Simulation summary

crystal	space group	case	method	remark	result
PbIr2S6	P-31m	-	HSE	-	calculated band gap 0.00 eV
BaFe2Sb4O14	C2/c, No. 15	-	MACE-MPA-0 (machine-learned potential)	-	shear modulus (Hill average) 21.53 GPa; Young's modulus (Hill average) 56.51 GPa; Poisson's ratio (Hill average) 0.312; longitudinal speed of sound in a polycrystal 3.994 km/s; transverse speed of sound in a polycrystal 2.086 km/s; elastic Debye temperature 279.6 K
Ca6MoWO12	R-3	+3% uniaxial strain along [11-20], other dimensions held	GGA-PBEsol	doubtful	mean electron mass 2.23 m_e
Mo2Zr2S5Te3	P3m1, No. 156	-	SOGGA	doubtful: it includes the strain energy of another functional's geometry	energy of formation -0.86 eV/atom